DFT results

orthorhombic Ti<sub>2</sub>PtSiGe (space group Cmmm, #65) by DFT (PBEsol) (remark: doubtful: the average over energy may be far from the value at the Fermi level itself, and can even change the other way) → N(E) within ~0.4 eV of E<sub>F</sub> 0.643 states/eV per atom
tetragonal Mo<sub>10</sub>CuAgAl<sub>4</sub> (space group I-42m, #121) by DFT (r2SCAN) → N(E) within ~0.4 eV of E<sub>F</sub> 0.580 states/eV per atom
Ba2MnSe4 (space group Fmmm) by DFT (r2SCAN) (remark: not the ground state) → N(E) within ~0.4 eV of E<sub>F</sub> 0.686 states/eV per atom, largest atomic spin magnetic moment 3.471 μB
monoclinic Ga<sub>5</sub>AlN<sub>2</sub>As<sub>4</sub> (space group Cm, #8), +3% axial strain in the [001] direction by DFT-LDA → N(E) within ~0.4 eV of E<sub>F</sub> 0.042 states/eV per atom
Ge3Bi2Te6 (space group R3m), +1.5% uniaxial strain along [11-20], other dimensions held by HSE12 → N(E) within ~0.4 eV of E<sub>F</sub> 0.140 states/eV per atom
trigonal TaNb<sub>2</sub>MoCo<sub>8</sub> (space group P3m1, #156), external pressure of 10 GPa by DFT (PBEsol) → N(E) within ~0.4 eV of E<sub>F</sub> 1.451 states/eV per atom, spin polarisation near the Fermi level -1.60 %
orthorhombic In<sub>2</sub>SnGeGa<sub>2</sub>Te<sub>6</sub> (space group Amm2, #38) by DFT (r2SCAN) → N(E) within ~0.4 eV of E<sub>F</sub> 0.387 states/eV per atom
tetragonal CuAuLi<sub>8</sub> (space group I4<sub>1</sub>/a, #88), biaxially strained by -1% in the (001) plane by DFT (r2SCAN) → N(E) within ~0.4 eV of E<sub>F</sub> 0.340 states/eV per atom
tetragonal YRu<sub>4</sub>Si<sub>6</sub> (space group I-42m, #121), -1.5% axial strain in the [110] direction by rSCAN → N(E) within ~0.4 eV of E<sub>F</sub> 0.345 states/eV per atom
trigonal Ba<sub>3</sub>Sc<sub>2</sub>HfO<sub>9</sub> (space group P-3m1, #164), ε<sub>biax</sub> = +1% in the (0001) plane, all other strains zero by vdW-DF-cx → N(E) within ~0.4 eV of E<sub>F</sub> 0.803 states/eV per atom, strain energy 2.580 meV/atom, average in-plane stress (tensile positive) 3.012 GPa
rhombohedral Ag<sub>5</sub>PdAl<sub>9</sub> (space group R3, #146), biaxially strained by +3.6% in the (10-10) plane by MS-B86bl → N(E) within ~0.4 eV of E<sub>F</sub> 0.296 states/eV per atom
InGa3Sb3As7 (space group R3m), on the lattice of InGa3Al3As7 by DFT (PBEsol) → N(E) within ~0.4 eV of E<sub>F</sub> 0.289 states/eV per atom
Y4PtNi3 (space group I4/mmm) by DFT (r2SCAN) → N(E) within ~0.4 eV of E<sub>F</sub> 0.630 states/eV per atom
rhombohedral Nb<sub>6</sub>Pd<sub>7</sub> (space group R-3m, #166) by DFT-LDA → N(E) within ~0.4 eV of E<sub>F</sub> 1.076 states/eV per atom
tetragonal PuFe<sub>2</sub>Si<sub>2</sub> (space group I4/mmm, #139) by DFT-LDA (remark: not the ground state) → N(E) within ~0.4 eV of E<sub>F</sub> 2.082 states/eV per atom, largest atomic spin magnetic moment 4.444 μB
trigonal Co<sub>3</sub>Pt<sub>4</sub>Cu<sub>5</sub> (space group P3m1, #156), at the lattice parameters of Co<sub>3</sub>Ag<sub>4</sub>Cu<sub>5</sub> by TM → N(E) within ~0.4 eV of E<sub>F</sub> 0.745 states/eV per atom, spin polarisation near the Fermi level -31.89 %, largest atomic spin magnetic moment 1.952 μB
triclinic CoNiAl<sub>12</sub> (space group P-1, #2) by DFT (PBEsol) → N(E) within ~0.4 eV of E<sub>F</sub> 0.411 states/eV per atom
Y6Co4AgAu (space group I4/mmm) by GAM → N(E) within ~0.4 eV of E<sub>F</sub> 0.929 states/eV per atom, spin polarisation near the Fermi level -24.69 %, largest atomic spin magnetic moment 1.229 μB
trigonal Sn<sub>4</sub>S<sub>5</sub>Te<sub>3</sub> (space group P3m1, #156), -2% axial strain in the [1-100] direction by HSE06+D3(BJ) → N(E) within ~0.4 eV of E<sub>F</sub> 0.182 states/eV per atom
rhombohedral Ta<sub>2</sub>Si<sub>5</sub>C<sub>7</sub> (space group R3m, #160) by DFT (PBEsol) → N(E) within ~0.4 eV of E<sub>F</sub> 0.238 states/eV per atom
rhombohedral In<sub>4</sub>Al<sub>3</sub>P<sub>5</sub>Bi<sub>2</sub> (space group R3m, #160), at the lattice parameters of In<sub>4</sub>Ga<sub>3</sub>P<sub>5</sub>Bi<sub>2</sub> by AM05 → N(E) within ~0.4 eV of E<sub>F</sub> 0.337 states/eV per atom
tetragonal CuMoO<sub>4</sub> (space group P4/nbm, #125) by DFT-LDA → N(E) within ~0.4 eV of E<sub>F</sub> 0.943 states/eV per atom, largest atomic spin magnetic moment 0.000 μB
rhombohedral Co<sub>3</sub>Al<sub>2</sub>Se<sub>6</sub> (space group R3, #146), magnetic moments in a 120° arrangement by WC → N(E) within ~0.4 eV of E<sub>F</sub> 0.696 states/eV per atom, largest atomic spin magnetic moment 1.526 μB, relative energy vs. the run started with all spins parallel -49.53 meV per Co atom
La4CuO7 (space group C2/m), at 10 GPa by WC → N(E) within ~0.4 eV of E<sub>F</sub> 0.060 states/eV per atom
LiNbIrAl (space group P-42m) by DFT (PBEsol) → N(E) within ~0.4 eV of E<sub>F</sub> 0.255 states/eV per atom
Pt2GaSn (space group Fdd2) by SOGGA → N(E) within ~0.4 eV of E<sub>F</sub> 0.330 states/eV per atom
Hf2IrPdSi2 (space group P21/m) by hybrid DFT (HSE06) → N(E) within ~0.4 eV of E<sub>F</sub> 0.395 states/eV per atom
Hf5ZrSe8 (space group P1) by DFT (PBEsol) → N(E) within ~0.4 eV of E<sub>F</sub> 0.485 states/eV per atom
monoclinic Ir<sub>2</sub>AuCu<sub>21</sub> (space group P2/m, #10) by HSE12 → N(E) within ~0.4 eV of E<sub>F</sub> 0.274 states/eV per atom
trigonal TiMo<sub>3</sub>S<sub>6</sub>Te<sub>2</sub> (space group P3m1, #156), biaxially strained by -1.6% in the (0001) plane by HSE06+D3(BJ) → N(E) within ~0.4 eV of E<sub>F</sub> 0.141 states/eV per atom
tetragonal Fe<sub>6</sub>AlSnC<sub>2</sub> (space group P4/mmm, #123), P4/mmm ordered phase, 33% dissimilar pairs by DFT (PBEsol) (remark: doubtful) → N(E) within ~0.4 eV of E<sub>F</sub> 1.012 states/eV per atom, spin polarisation near the Fermi level -18.35 %, largest atomic spin magnetic moment 0.930 μB, energy relative to the Fm-3m ordering -8.328 meV/atom
TiNb3S8 (space group P-3m1), -3% biaxial strain in the (0001) plane by GFN1-xTB (tight binding) (remark: doubtful: it relaxed to a cell whose proportions differ from the given one's by over 8%) → N(E) within ~0.4 eV of E<sub>F</sub> 0.913 states/eV per atom, strain energy 10.00 meV/atom, average in-plane stress (tensile positive) -3.982 GPa